Computed values

- TaWRu6 in #123, neutral antisite tungsten on the ruthenium sublattice (next to 8 Ru, 2 Ta and 2 W), calculated in a cell of 32 atoms: SG4 D(E) averaged from about 0.4 eV below to about 0.4 eV above EF 1.013 states/eV per atom
- CrRu2Zn in #123, neutral oxygen interstitial defect, calculated in a cell of 32 atoms: HSEsol D(E) averaged from about 0.4 eV below to about 0.4 eV above EF 0.393 states/eV per atom
- Ca3Cu7Ga2 in #12, germanium-for-gallium substitution, sublattice concentration 1/6: HSE D(E) averaged from about 0.4 eV below to about 0.4 eV above EF 0.383 states/eV per atom
- HfSe3 (hafnium triselenide) in #11, niobium-for-hafnium substitution, sublattice concentration 1/8: rVV10 D(E) averaged from about 0.4 eV below to about 0.4 eV above EF 0.191 states/eV per atom
- Co2Pt2Ni3 in #12: GGA-PBEsol D(E) averaged from about 0.4 eV below to about 0.4 eV above EF 1.202 states/eV per atom, DOS spin polarization near EF -55.10 %, maximum site-projected spin moment 1.819 μB
- MnNi5P in #123, copper-for-nickel substitution (11-fold site), sublattice concentration 1/20: BEEF-vdW D(E) averaged from about 0.4 eV below to about 0.4 eV above EF 0.552 states/eV per atom, DOS spin polarization near EF 27.23 %, total magnetic moment per cell 17.86 μB, maximum site-projected spin moment 3.527 μB
- TiNb3C2P2 in P3m1, Bi substituting for P (next to 3 Nb and 3 Ti), 1 in 8: HSE D(E) averaged from about 0.4 eV below to about 0.4 eV above EF 0.235 states/eV per atom
- La4IrSe2S in #10, tellurium-for-selenium substitution (site 2 of 2), sublattice concentration 1/8: r²SCAN D(E) averaged from about 0.4 eV below to about 0.4 eV above EF 0.675 states/eV per atom
- Ta4W3Ir in Pmmm, Hf substituting for Ta (next to 8 W), 4.17% Hf: HSE12s D(E) averaged from about 0.4 eV below to about 0.4 eV above EF 0.431 states/eV per atom
- Ag2Cu2TeO6 in #12: GGA-PBEsol (remark: not the ground state) D(E) averaged from about 0.4 eV below to about 0.4 eV above EF 0.248 states/eV per atom, DOS spin polarization near EF -20.78 %, Voigt–Reuss–Hill shear modulus 22.95 GPa, Young's modulus (Voigt–Reuss–Hill average) 60.25 GPa, maximum site-projected spin moment 0.570 μB, ν_VRH 0.312
- DyMoB4 in Pbam: GGA-PBEsol D(E) averaged from about 0.4 eV below to about 0.4 eV above EF 0.862 states/eV per atom, DOS spin polarization near EF -81.65 %, maximum site-projected spin moment 4.832 μB
- PdNb2Se6 in C2/m, neutral Se vacancy (site 3 of 3), 27-atom cell: HSE D(E) averaged from about 0.4 eV below to about 0.4 eV above EF 0.243 states/eV per atom
- LaRhCoAs2 in P4/nmm, Ga substituting for As (5-fold site), 12.5% Ga: GGA-PBEsol D(E) averaged from about 0.4 eV below to about 0.4 eV above EF 0.547 states/eV per atom
- CaLaPt2Ni6B2 in P6/mmm, neutral Ni-on-B antisite, 36-atom cell: GGA-PBEsol (remark: doubtful: the average over energy may be far from the value at the Fermi level itself, and can even change the other way) D(E) averaged from about 0.4 eV below to about 0.4 eV above EF 0.693 states/eV per atom
- La12Y3Sc in #123, neutral lanthanum vacancy defect (site 3 of 5), calculated in a cell of 32 atoms: r²SCAN D(E) averaged from about 0.4 eV below to about 0.4 eV above EF 1.414 states/eV per atom
- SrMg4Pd2 in #136, nickel-for-palladium substitution, sublattice concentration 1/8: optPBE-vdW D(E) averaged from about 0.4 eV below to about 0.4 eV above EF 0.440 states/eV per atom
- Zr2O in #164, carbon-for-oxygen substitution, sublattice concentration 1/9: r2SCAN+D3(BJ)-ATM D(E) averaged from about 0.4 eV below to about 0.4 eV above EF 0.415 states/eV per atom
- HfNbCrN3 in #12: HSE (remark: not the ground state) D(E) averaged from about 0.4 eV below to about 0.4 eV above EF 0.212 states/eV per atom, DOS spin polarization near EF 31.77 %, maximum site-projected spin moment 3.120 μB
- Hf2Ag5Au3 in #38: DFT-LDA D(E) averaged from about 0.4 eV below to about 0.4 eV above EF 0.472 states/eV per atom, formation energy referenced to the I4/mmm phases of HfAu4 and HfAg4 -1.890 meV/atom
- Hf3Ta4NbC8 in #8, phosphorus-for-carbon substitution (site 2 of 8), sublattice concentration 1/24: HSE12 D(E) averaged from about 0.4 eV below to about 0.4 eV above EF 0.222 states/eV per atom
- phi-AgIn2 in I4/mcm, Al substituting for In, 1 in 16: GGA-PBEsol (remark: doubtful) D(E) averaged from about 0.4 eV below to about 0.4 eV above EF 0.356 states/eV per atom
- Y4SbBi3 in #13, tellurium-for-bismuth substitution (site 3 of 3), 16.7% Te substitution: MS2 D(E) averaged from about 0.4 eV below to about 0.4 eV above EF 0.216 states/eV per atom
- Ba2La4As3N2 in I4/mmm: HISS D(E) averaged from about 0.4 eV below to about 0.4 eV above EF 0.215 states/eV per atom
- BaPd5 in P6/mmm, La substituting for Ba, 1 in 6: r²SCAN D(E) averaged from about 0.4 eV below to about 0.4 eV above EF 0.815 states/eV per atom
- GaB3N2P2 in #8: rev-vdW-DF2 D(E) averaged from about 0.4 eV below to about 0.4 eV above EF 0.104 states/eV per atom
- MgPd4Sn2 in #166, copper-for-palladium substitution (5-fold site), sublattice concentration 1/16: r²SCAN D(E) averaged from about 0.4 eV below to about 0.4 eV above EF 0.418 states/eV per atom
- HfTiSb in #129, tin-for-antimony substitution, sublattice concentration 1/8: TM D(E) averaged from about 0.4 eV below to about 0.4 eV above EF 0.647 states/eV per atom
- HfZr3Sb2As2 in #156, neutral antimony self-interstitial, calculated in a cell of 32 atoms: HSE D(E) averaged from about 0.4 eV below to about 0.4 eV above EF 0.325 states/eV per atom
- Y2RhNi3Ga4 in #21: HSE D(E) averaged from about 0.4 eV below to about 0.4 eV above EF 0.458 states/eV per atom
- BaCuN in #131, magnesium-for-copper substitution, sublattice concentration 1/8: GGA-PBEsol D(E) averaged from about 0.4 eV below to about 0.4 eV above EF 0.278 states/eV per atom
- SrCo2GeP in I4mm, Zn substituting for Ge, 1 in 5: GGA-PBEsol D(E) averaged from about 0.4 eV below to about 0.4 eV above EF 0.604 states/eV per atom
- Fr4Pd2SbAs in #38: GGA-PBEsol D(E) averaged from about 0.4 eV below to about 0.4 eV above EF 0.629 states/eV per atom, formation energy referenced to the Amm2 phases of Fr2PdAs and Fr2PdSb 15.07 meV/atom